Formula; Symmetry; Case; Method; Remark; Result
Ba2Zn3Ga4Sn; P-4m2; -; HSE; -; N(E) within ~0.4 eV of EF 0.307 states/eV per atom
Ag2Al7La2Sr; C2/m; lead substituting for silver, on 1 of 6 sublattice sites; GGA-PBEsol; -; N(E) within ~0.4 eV of EF 0.393 states/eV per atom
Zr4IrGa; P4/mcc; neutral Zr vacancy, 24-atom cell; r2SCAN+SOC; -; N(E) within ~0.4 eV of EF 1.047 states/eV per atom
Br2ClInSr; P21/m; neutral chlorine vacancy, 30-atom supercell; GGA-PBEsol; doubtful: a label or description may not fit the structure that was computed; maximum local spin moment 0.164 μB
MgO3Zn2 (110); C2221; 12.9 Å thick film; HISS; -; ionization potential (IP) 7.6 eV
AsBiSr3 (100); Pmmn; 9.6 Å thick film; r²SCAN; -; ionization potential (IP) 4.0 eV
Cd2Pb3S5; C2/m; -; r²SCAN; -; "lattice parameter a 7.053 Å; unit cell dimension b 4.072 Å; lattice constant c 16.84 Å"
CrO2Sn; P63/mmc; -; HSE12s; -; maximum local spin moment 2.691 μB